First-principles data

Task: estimate the ωB97M-V//ωB97X-D3(BJ) result for the gas-phase ligand-exchange reaction RuCl4 + Si2H6 → RuHCl3 + SiH3SiH2Cl (remark: not checked against measurements; a ground state's spin is unsure).
Answer: H(products) − H(reactants) at 298 K -72.4 kJ/mol, reaction Gibbs free energy (T = 100 °C, p = 1 bar) -81.9 kJ/mol, reaction Gibbs free energy (T = 200 °C, p = 1 bar) -84.7 kJ/mol, reaction Gibbs free energy (T = 300 °C, p = 1 bar) -87.5 kJ/mol and reaction Gibbs free energy (T = 400 °C, p = 1 bar) -90.3 kJ/mol

Q: What does PW6B95-D3(BJ)//ωB97X-D3(BJ) give for the gas-phase ligand exchange ReCl5 + BH3 → ReHCl4 + BH2Cl (remark: not checked against measurements; strong spin-orbit coupling is left out)?
A: The H(products) − H(reactants) at 298 K is -36.6 kJ/mol.

Task: estimate the CCSD(T)//ωB97X-D3(BJ) result for the gas-phase ligand-exchange reaction NbBr5 + SiH2I2 → NbBr4I + SiH2BrI (remark: not checked against measurements).
Answer: H(products) − H(reactants) at 298 K -6.4 kJ/mol

Task: estimate the r²SCAN-D4//ωB97X-D3(BJ) result for the gas-phase ligand exchange SiHBr3 + SiH4 → SiH2Br2 + SiH3Br (remark: not checked against measurements).
Answer: H(products) − H(reactants) at 298 K 3.1 kJ/mol